{"formula": "HfZr4C2N3", "sg": "Cm", "case": "-2.4% biaxial strain in the (001) plane", "xc": "AM05", "near-Fermi-level density of states (DOS, window half-width ≈ 0.2 eV) [states/eV per atom]": 0.242}
{"formula": "Hf1 Mo2 N3", "sg": "P-6m2", "case": "+2.4% biaxial strain in the (0001) plane", "xc": "PET-MAD-S 1.6 (machine-learned potential)", "mean atomic volume [A^3/atom]": 11.0}
{"formula": "beta-quartz GeO2", "xc": "PBEsol", "cell length a [Å]": 5.381}
{"formula": "Ge4 S1 Sn1 Te4", "sg": "R3m", "xc": "PBE", "hole conductivity effective mass (directional harmonic mean) [m₀]": 0.227}